Computed values

harmonic transition-state theory on rev-vdW-DF2 gives *CFO → *CO + *F over Rh(211) (remark: this method missed its lab check on barriers; the saddle is mainly another motion than the bond's breaking) a decadic logarithm of the forward rate coefficient in s⁻¹ at 200 °C of 9.1, a decadic logarithm of the forward rate coefficient in s⁻¹ at 300 °C of 9.8, a decadic logarithm of the forward rate coefficient in s⁻¹ at 400 °C of 10.3 and a log10 of the site-normalized backward rate constant in s⁻¹ at unit coverages, 300 °C of -1.2.

harmonic transition-state theory on r2SCAN+rVV10//rev-vdW-DF2 predicts that *CH₂CHCHC → *CHCHCHC + *H on the N/Ti-terminated TiN(100) facet (remark: the same calculation in rev-vdW-DF2 missed its lab check on barriers) has a decadic logarithm of the forward rate coefficient in s⁻¹ at 200 °C of 0.1, a decadic logarithm of the forward rate coefficient in s⁻¹ at 300 °C of 2.3, a decadic logarithm of the forward rate coefficient in s⁻¹ at 400 °C of 3.8 and a log10 of the site-normalized backward rate constant in s⁻¹ at unit coverages, 300 °C of 8.6.

harmonic transition-state theory on r2SCAN+rVV10//rev-vdW-DF2 predicts that the reaction HCHO* → CH2* + O* on Si-terminated Mo3Si(110) (remark: the same calculation in rev-vdW-DF2 missed its lab check on barriers) has a decadic logarithm of the forward rate coefficient in s⁻¹ at 200 °C of 5.9, a decadic logarithm of the forward rate coefficient in s⁻¹ at 300 °C of 7.2, a decadic logarithm of the forward rate coefficient in s⁻¹ at 400 °C of 8.1, a log10 of the site-normalized backward rate constant in s⁻¹ at unit coverages, 300 °C of -0.6 and a log10 of the reactive sticking coefficient at 300 °C of 0.0.

harmonic transition-state theory on RPBE//rev-vdW-DF2 predicts that RuO₄* dissociation into RuO₃* and O* on Al-terminated RuAl(100) with 22.3 preadsorbed Ru atoms per nm² (lateral cell area: 1.07 nm²) (remark: the program warned about an electronic state; it may split as it lands; the surface itself rearranges; the layer rearranges into a lower form than its reference; the layer is metastable; may be too fast, as any rise to the separated fragments isn't counted) has a decadic logarithm of the forward rate coefficient in s⁻¹ at 200 °C of -2.2, a decadic logarithm of the forward rate coefficient in s⁻¹ at 300 °C of 0.6 and a decadic logarithm of the forward rate coefficient in s⁻¹ at 400 °C of 2.5.

harmonic transition-state theory on r2SCAN+rVV10//rev-vdW-DF2 predicts that the reaction cyclo[C(CC)CCHCHCHCH]* → cyclo[C(CC)CCCHCHCH]* + H* on Ru(10-15) (remark: the same calculation in rev-vdW-DF2 missed its lab check on barriers) has a decadic logarithm of the forward rate coefficient in s⁻¹ at 200 °C of 7.5, a decadic logarithm of the forward rate coefficient in s⁻¹ at 300 °C of 8.5, a decadic logarithm of the forward rate coefficient in s⁻¹ at 400 °C of 9.2 and a log10 of the site-normalized backward rate constant in s⁻¹ at unit coverages, 300 °C of 7.2.

harmonic transition-state theory on r2SCAN+rVV10//rev-vdW-DF2 predicts that TaCl₅* + H* → TaCl₄* + HCl* on Si-terminated TaSi₂(101̄2) (remark: the same calculation in rev-vdW-DF2 missed its lab check on barriers) has a lg(kf/s⁻¹) at 200 °C, site-normalised, unit coverages of -4.6, a lg(kf/s⁻¹) at 300 °C, site-normalised, unit coverages of -1.4, a lg(kf/s⁻¹) at 400 °C, site-normalised, unit coverages of 0.9 and a log10 of the site-normalized backward rate constant in s⁻¹ at unit coverages, 300 °C of 6.4.

harmonic transition-state theory on optB88-vdW//rev-vdW-DF2 predicts that the reaction Co(Cp)* → Co(cyclo[CCHCHCHCH])* + H* on Si-terminated CoSi2(111) (remark: the same calculation in rev-vdW-DF2 missed its lab check on barriers) has a decadic logarithm of the forward rate coefficient in s⁻¹ at 200 °C of -7.1, a decadic logarithm of the forward rate coefficient in s⁻¹ at 300 °C of -3.6, a decadic logarithm of the forward rate coefficient in s⁻¹ at 400 °C of -1.2 and a log10 of the site-normalized backward rate constant in s⁻¹ at unit coverages, 300 °C of 0.9.

harmonic transition-state theory on RPBE//rev-vdW-DF2 gives Si₂H₆_ads + Br_ads → SiH₃SiH₂_ads + HBr_ads on the Si termination of hexagonal MoSi₂(101̄1) (remark: the surface itself rearranges) a lg(kf/s⁻¹) at 200 °C, site-normalised, unit coverages of -5.7, a lg(kf/s⁻¹) at 300 °C, site-normalised, unit coverages of -2.6 and a lg(kf/s⁻¹) at 400 °C, site-normalised, unit coverages of -0.4.

harmonic transition-state theory on RPBE//rev-vdW-DF2 predicts that the reaction CH* → C* + H* on N-terminated ε-TaN(10-11) has a decadic logarithm of the forward rate coefficient in s⁻¹ at 200 °C of -6.7, a decadic logarithm of the forward rate coefficient in s⁻¹ at 300 °C of -3.2, a decadic logarithm of the forward rate coefficient in s⁻¹ at 400 °C of -0.8 and a log10 of the site-normalized backward rate constant in s⁻¹ at unit coverages, 300 °C of 1.9.

harmonic transition-state theory on RPBE//rev-vdW-DF2 gives the reaction Mo((CH3)3CN)(N(CH3)2)2* → Mo((CH3)3CN)(N(CH3)2)* + N(CH3)2* on Mo(110) a decadic logarithm of the forward rate coefficient in s⁻¹ at 200 °C of 3.5, a decadic logarithm of the forward rate coefficient in s⁻¹ at 300 °C of 5.2, a decadic logarithm of the forward rate coefficient in s⁻¹ at 400 °C of 6.3 and a log10 of the site-normalized backward rate constant in s⁻¹ at unit coverages, 300 °C of 2.8.

harmonic transition-state theory on optB88-vdW//rev-vdW-DF2 predicts that the reaction Ti(N(CH3)2)4* + H* → Ti(N(CH3)2)3* + HN(CH3)2* on Si-terminated C54-TiSi2(111) (remark: the same calculation in rev-vdW-DF2 missed its lab check on barriers; a lower path, on which other bonds change too, may exist; the barrier may be far too high, as the path may not begin at the reactant's lowest pose; only an estimate, as no saddle converged) has a lg(kf/s⁻¹) at 200 °C, site-normalised, unit coverages of 2.5, a lg(kf/s⁻¹) at 300 °C, site-normalised, unit coverages of 4.8, a lg(kf/s⁻¹) at 400 °C, site-normalised, unit coverages of 6.3 and a log10 of the site-normalized backward rate constant in s⁻¹ at unit coverages, 300 °C of 4.4.

harmonic transition-state theory on optB88-vdW//rev-vdW-DF2 predicts that the reaction SiClI* → SiCl* + I* on Si-terminated ZrSi2(021) (axes c < a < b) (remark: the same calculation in rev-vdW-DF2 missed its lab check on barriers) has a decadic logarithm of the forward rate coefficient in s⁻¹ at 200 °C of 10.7, a decadic logarithm of the forward rate coefficient in s⁻¹ at 300 °C of 11.1, a decadic logarithm of the forward rate coefficient in s⁻¹ at 400 °C of 11.3 and a log10 of the site-normalized backward rate constant in s⁻¹ at unit coverages, 300 °C of 2.8.

harmonic transition-state theory on optB88-vdW//rev-vdW-DF2 gives the reaction AlH(N(CH3)3)* → AlH* + N(CH3)3* on Al-terminated θ-CuAl2(001) (remark: the same calculation in rev-vdW-DF2 missed its lab check on barriers) a decadic logarithm of the forward rate coefficient in s⁻¹ at 200 °C of 8.3, a decadic logarithm of the forward rate coefficient in s⁻¹ at 300 °C of 9.2, a decadic logarithm of the forward rate coefficient in s⁻¹ at 400 °C of 9.8 and a log10 of the site-normalized backward rate constant in s⁻¹ at unit coverages, 300 °C of 8.8.

harmonic transition-state theory on RPBE//rev-vdW-DF2 predicts that the dissociation of adsorbed SiHF₂ into adsorbed SiHF and F on Ni/Si-terminated NiSi(010) (b < a < c setting) has a decadic logarithm of the forward rate coefficient in s⁻¹ at 200 °C of 9.6, a decadic logarithm of the forward rate coefficient in s⁻¹ at 300 °C of 10.1, a decadic logarithm of the forward rate coefficient in s⁻¹ at 400 °C of 10.4 and a log10 of the site-normalized backward rate constant in s⁻¹ at unit coverages, 300 °C of 6.1.

harmonic transition-state theory on rev-vdW-DF2 predicts that the reaction Mo(NH3)(CO)* → Mo(NH3)* + CO* on Mo/N-terminated β-Mo2N(001) (remark: this method missed its lab check on barriers) has a decadic logarithm of the forward rate coefficient in s⁻¹ at 200 °C of 7.8, a decadic logarithm of the forward rate coefficient in s⁻¹ at 300 °C of 8.7, a decadic logarithm of the forward rate coefficient in s⁻¹ at 400 °C of 9.3 and a log10 of the site-normalized backward rate constant in s⁻¹ at unit coverages, 300 °C of 8.2.

harmonic transition-state theory on optB88-vdW//rev-vdW-DF2 predicts that the reaction CH3NC(CH3)NCH* → CH3NC(CH3)NC* + H* on Al/Ni-terminated NiAl(110) (remark: the same calculation in rev-vdW-DF2 missed its lab check on barriers) has a decadic logarithm of the forward rate coefficient in s⁻¹ at 200 °C of 4.5, a decadic logarithm of the forward rate coefficient in s⁻¹ at 300 °C of 6.0, a decadic logarithm of the forward rate coefficient in s⁻¹ at 400 °C of 7.1 and a log10 of the site-normalized backward rate constant in s⁻¹ at unit coverages, 300 °C of 6.6.

harmonic transition-state theory on r2SCAN+rVV10//rev-vdW-DF2 predicts that cleavage of chlorine from surface-bound SiCl₂CH₃, with SiClCH₃ and Cl both staying adsorbed, on tetragonal WSi₂(112) terminated by silicon (remark: the same calculation in rev-vdW-DF2 missed its lab check on barriers; no saddle, as the path falls straight to the products) has a decadic logarithm of the forward rate coefficient in s⁻¹ at 200 °C of 9.8, a decadic logarithm of the forward rate coefficient in s⁻¹ at 300 °C of 10.2, a decadic logarithm of the forward rate coefficient in s⁻¹ at 400 °C of 10.4 and a log10 of the site-normalized backward rate constant in s⁻¹ at unit coverages, 300 °C of 6.4.

harmonic transition-state theory on rev-vdW-DF2 predicts that the reaction Al(CH3)2(Cp)* → Al(CH3)(Cp)* + CH3* on Al/Rh-terminated RhAl(110) (remark: this method missed its lab check on barriers) has a decadic logarithm of the forward rate coefficient in s⁻¹ at 200 °C of 11.6, a decadic logarithm of the forward rate coefficient in s⁻¹ at 300 °C of 11.8, a decadic logarithm of the forward rate coefficient in s⁻¹ at 400 °C of 12.0, a log10 of the site-normalized backward rate constant in s⁻¹ at unit coverages, 300 °C of 9.5 and a log10 of the reactive sticking coefficient at 300 °C of 0.0.

harmonic transition-state theory on rev-vdW-DF2 gives *AlHF₂ → *AlHF + *F over Ir(111) (remark: this method missed its lab check on barriers; a bond is so stretched that an adsorbate may be little more than its pieces; the barrier may be too low, as DFT didn't follow the whole path; the barrier may be far too high, as the path may not begin at the reactant's lowest pose) a decadic logarithm of the forward rate coefficient in s⁻¹ at 200 °C of -14.1, a decadic logarithm of the forward rate coefficient in s⁻¹ at 300 °C of -9.4, a decadic logarithm of the forward rate coefficient in s⁻¹ at 400 °C of -6.2 and a log10 of the site-normalized backward rate constant in s⁻¹ at unit coverages, 300 °C of 0.3.

harmonic transition-state theory on rev-vdW-DF2 predicts that cyclo[CH(SiI)CHCHCHCH]* → C5H5* + SiI* on the Si-terminated PtSi(011) surface (b < a < c) (remark: this method missed its lab check on barriers) has a decadic logarithm of the forward rate coefficient in s⁻¹ at 200 °C of 6.7, a decadic logarithm of the forward rate coefficient in s⁻¹ at 300 °C of 7.9, a decadic logarithm of the forward rate coefficient in s⁻¹ at 400 °C of 8.8 and a log10 of the site-normalized backward rate constant in s⁻¹ at unit coverages, 300 °C of 10.3.

harmonic transition-state theory on r2SCAN+rVV10//rev-vdW-DF2 gives the reaction TiCl2* → TiCl* + Cl* on Al-terminated γ-TiAl(110) (remark: the same calculation in rev-vdW-DF2 missed its lab check on barriers; the energy of spin polarization is rev-vdW-DF2's; the slab's lower magnetic state isn't used) a decadic logarithm of the forward rate coefficient in s⁻¹ at 200 °C of 1.7, a decadic logarithm of the forward rate coefficient in s⁻¹ at 300 °C of 3.6, a decadic logarithm of the forward rate coefficient in s⁻¹ at 400 °C of 4.9 and a log10 of the site-normalized backward rate constant in s⁻¹ at unit coverages, 300 °C of 11.1.

harmonic transition-state theory on rev-vdW-DF2 predicts that the conversion of the SiI₃OC(CH₃)(CHC(CH₃)(O)) adsorbate to acetylacetonate and SiI₃ adspecies at the Si-terminated (111) face of NiSi₂ (acac: acetylacetonate) (remark: this method missed its lab check on barriers; a lower, chelated state may have been missed; only an estimate, as no saddle converged) has a decadic logarithm of the forward rate coefficient in s⁻¹ at 200 °C of 6.7, a decadic logarithm of the forward rate coefficient in s⁻¹ at 300 °C of 8.0 and a decadic logarithm of the forward rate coefficient in s⁻¹ at 400 °C of 8.8.

harmonic transition-state theory on optB88-vdW//rev-vdW-DF2 gives *CH₂NH → *CH₂N + *H over Pt(111) (remark: the same calculation in rev-vdW-DF2 missed its lab check on barriers) a decadic logarithm of the forward rate coefficient in s⁻¹ at 200 °C of 1.2, a decadic logarithm of the forward rate coefficient in s⁻¹ at 300 °C of 3.4, a decadic logarithm of the forward rate coefficient in s⁻¹ at 400 °C of 5.0, a log10 of the site-normalized backward rate constant in s⁻¹ at unit coverages, 300 °C of 3.6 and a log10 of the reactive sticking coefficient at 300 °C of -2.6.

harmonic transition-state theory on rev-vdW-DF2 gives the reaction WBr5* + Zn* → WBr4* + ZnBr* on W(110) (remark: this method missed its lab check on barriers; only an estimate, as no saddle converged) a lg(kf/s⁻¹) at 200 °C, site-normalised, unit coverages of 9.5, a lg(kf/s⁻¹) at 300 °C, site-normalised, unit coverages of 10.1, a lg(kf/s⁻¹) at 400 °C, site-normalised, unit coverages of 10.4 and a log10 of the site-normalized backward rate constant in s⁻¹ at unit coverages, 300 °C of 4.4.

harmonic transition-state theory on r2SCAN+rVV10//rev-vdW-DF2 predicts that the reaction N(CH3)3* → CH3N(CH2)CH3* + H* on Al-terminated Al3Ta(110) (remark: the same calculation in rev-vdW-DF2 missed its lab check on barriers) has a decadic logarithm of the forward rate coefficient in s⁻¹ at 200 °C of -2.3, a decadic logarithm of the forward rate coefficient in s⁻¹ at 300 °C of 0.3, a decadic logarithm of the forward rate coefficient in s⁻¹ at 400 °C of 2.2 and a log10 of the reactive sticking coefficient at 300 °C of -6.8.

harmonic transition-state theory on RPBE//rev-vdW-DF2 gives the reaction cyclo[C(CH2CH3)CH2CH2CHCH]* → EtCpH* + H* on Ni(111) (EtCpH: 1-ethylcyclopentadiene) a decadic logarithm of the forward rate coefficient in s⁻¹ at 200 °C of 8.7, a decadic logarithm of the forward rate coefficient in s⁻¹ at 300 °C of 9.4, a decadic logarithm of the forward rate coefficient in s⁻¹ at 400 °C of 9.9 and a log10 of the site-normalized backward rate constant in s⁻¹ at unit coverages, 300 °C of 7.9.

harmonic transition-state theory on optB88-vdW//rev-vdW-DF2 predicts that Al(N(CH₃)₂)2(ad) + IrCl(CO)₃(ad) → Al(N(CH₃)₂)2Cl(ad) + Ir(CO)₃(ad) on IrAl(110) (Al/Ir-terminated) (remark: the same calculation in rev-vdW-DF2 missed its lab check on barriers; a lower path, on which other bonds change too, may exist; only an estimate, as no saddle converged) has a lg(kf/s⁻¹) at 200 °C, site-normalised, unit coverages of 9.8, a lg(kf/s⁻¹) at 300 °C, site-normalised, unit coverages of 10.5, a lg(kf/s⁻¹) at 400 °C, site-normalised, unit coverages of 11.0 and a log10 of the site-normalized backward rate constant in s⁻¹ at unit coverages, 300 °C of 1.6.

harmonic transition-state theory on r2SCAN+rVV10//rev-vdW-DF2 gives the reaction Al(Me-amd)(CH3)2* → Al(Me-amd)(CH3)* + CH3* on Cu(111) (Me-amd: N,N'-dimethylacetamidinate) (remark: the same calculation in rev-vdW-DF2 missed its lab check on barriers) a decadic logarithm of the forward rate coefficient in s⁻¹ at 200 °C of 9.3, a decadic logarithm of the forward rate coefficient in s⁻¹ at 300 °C of 10.1, a decadic logarithm of the forward rate coefficient in s⁻¹ at 400 °C of 10.6, a log10 of the site-normalized backward rate constant in s⁻¹ at unit coverages, 300 °C of 6.9 and a log10 of the reactive sticking coefficient at 300 °C of 0.0.

harmonic transition-state theory on r2SCAN+rVV10//rev-vdW-DF2 predicts that the reaction iPr-amd* → CH3CH(CH2)NC(CH3)NCH(CH3)CH3* + H* on Al/Co-terminated CoAl(110) (iPr-amd: N,N'-diisopropylacetamidinate) (remark: the same calculation in rev-vdW-DF2 missed its lab check on barriers; the program warned about an electronic state; the slab's lower magnetic state isn't used) has a decadic logarithm of the forward rate coefficient in s⁻¹ at 200 °C of 11.4, a decadic logarithm of the forward rate coefficient in s⁻¹ at 300 °C of 11.7, a decadic logarithm of the forward rate coefficient in s⁻¹ at 400 °C of 11.9 and a log10 of the site-normalized backward rate constant in s⁻¹ at unit coverages, 300 °C of 2.2.

harmonic transition-state theory on rev-vdW-DF2 gives the reaction CHC* → CH* + C* on Co/Si-terminated CoSi(100) precovered with 12.8 Si per nm² (1.17 nm² cell) (remark: this method missed its lab check on clean surfaces' barriers; the barrier may be too high, as the path starts above the reactants' lowest state) a decadic logarithm of the forward rate coefficient in s⁻¹ at 200 °C of -0.3, a decadic logarithm of the forward rate coefficient in s⁻¹ at 300 °C of 2.1 and a decadic logarithm of the forward rate coefficient in s⁻¹ at 400 °C of 3.8.

harmonic transition-state theory on rev-vdW-DF2 gives the reaction cyclo[CH2CHCHCHCHCH]* → C6H6* + H* on Si-terminated TiSi(210) (axes b < c < a) (remark: this method missed its lab check on barriers) a decadic logarithm of the forward rate coefficient in s⁻¹ at 200 °C of 9.8, a decadic logarithm of the forward rate coefficient in s⁻¹ at 300 °C of 10.6, a decadic logarithm of the forward rate coefficient in s⁻¹ at 400 °C of 11.2 and a log10 of the site-normalized backward rate constant in s⁻¹ at unit coverages, 300 °C of 4.5.

harmonic transition-state theory on optB88-vdW//rev-vdW-DF2 predicts that the reaction Ti(CH3)(Cp)* → Ti(Cp)* + CH3* on Al-terminated Al3Ti(110) (remark: the same calculation in rev-vdW-DF2 missed its lab check on barriers) has a decadic logarithm of the forward rate coefficient in s⁻¹ at 200 °C of 9.8, a decadic logarithm of the forward rate coefficient in s⁻¹ at 300 °C of 10.3, a decadic logarithm of the forward rate coefficient in s⁻¹ at 400 °C of 10.7 and a log10 of the site-normalized backward rate constant in s⁻¹ at unit coverages, 300 °C of 7.5.